Q: What does r2SCAN give for triclinic Ba₃(PSe₄)(PO₄) [P1̄, No. 2]?
A: The self-trapping energy EST of a hole is 0.10 eV and the single-particle level of the hole polaron measured from the VBM is 0.89 eV.

Q: What does r2SCAN give for TeO3 [R-3c]?
A: The self-trapping energy EST of a hole is 0.474 eV and the single-particle level of the hole polaron measured from the VBM is 1.44 eV.

Q: What does r²SCAN+rVV10 give for yellow-phase RbSnI₃?
A: The self-trapping energy EST of a hole is 0.196 eV and the single-particle level of the hole polaron measured from the VBM is 0.69 eV.

Q: What does r2SCAN give for orthorhombic CuGaSeS [I2₁2₁2₁, No. 24] (remark: no self-trapped carrier was found)?
A: The self-trapping energy EST of a hole is 0.00 eV.

Task: estimate the r²SCAN+rVV10 result for Cd3BeTe4 [I-42m] (remark: no self-trapped carrier was found).
Answer: self-trapping energy EST of a hole 0.00 eV

Task: estimate the r²SCAN+rVV10 result for triclinic (NH₃OH)₂C₄O₄N₁₀·H₂O [P1̄, No. 2].
Answer: self-trapping energy EST of a hole 0.59 eV and single-particle level of the hole polaron measured from the VBM 1.59 eV

Task: estimate the r²SCAN+rVV10 result for rhombohedral SrCeN₂ [R3̄m, No. 166] (remark: no self-trapped carrier was found).
Answer: self-trapping energy EST of a hole 0.00 eV

Q: What does r²SCAN+rVV10 give for stannite Cu2ZnSiTe4 [I-42m] (remark: no self-trapped carrier was found)?
A: The self-trapping energy EST of a hole is 0.00 eV.